Simulation summary

Formula  Space group  System  Theory  Remark  Result
ZB GaAs  -  N_{As}-B_{Ga}  HSE06 hybrid DFT  -  binding energy (positive if they attract) (Fermi level at the valence band's top) -0.63 eV; binding energy (positive if they attract) (Fermi level at mid-gap) -0.63 eV; binding energy (positive if they attract) (between neutral defects) -0.63 eV
PdCrO2 delafossite  -  (0001) slab, top layer Pd, then O and, on the other side, top layer O, then Cr  r2SCAN meta-GGA  -  mean surface energy 1.86 J/m²; mean tensile surface stress averaged over directions 1.7 N/m
Zn(V0.75Fe0.25)2O4  I4_1/a, No. 88  random mixed crystal  r2SCAN+U  -  energy of formation -2.18 eV per atom
tetragonal SrLaGaO4  I4mm, No. 107  point defect Vac_{O}, Wyckoff position 4b at (0, 0.5, 0.15), most favourable chemical potential limit for the defect  r2SCAN with HSE06 band edges  further charges may be stable  formation energy with Fermi level in mid gap -0.18 eV